DFT results

Si–N bond hydrolysis of the Si₃N₄ cluster model Si(NHSiH$_{3}$)$_{2}$F–NHSiH$_{3}$ in water, assisted by CH₃COOH, associative attack at 1 molar etchant, with 3 more water molecules included explicitly by LC-ωPBE-D3(BJ)/SMD//B3LYP-D4 (remark: this method missed its lab check; in ωB97M-V/SMD it lies below a neighboring minimum, so is no barrier from that side) => G$_{rel}$ of the 3rd TS (H transfer, T = 25 °C, zero at separated reactants) 20.3 kJ mol⁻¹
trimethylsilylated α-cristobalite SiO$_{2}$(101) (2.4 OSiMe3/nm², 2.4 OH/nm²), N atom (in a molecule with no bond to the surface; bonded to 2 N; accepting an H bond from O) of intact adsorbed benzotriazole, at a coverage of 0.61/nm² by r2SCAN+rVV10 (remark: one of several forms of this termination) => minimum N–N bond length 1.29 angstrom, N-N bond length (max) 1.35 angstrom, H···acceptor distance of the hydrogen bond accepted from O 1.75 angstrom, vertical offset Δz from the highest non-H atom of the pre-adsorption surface -1.2 angstrom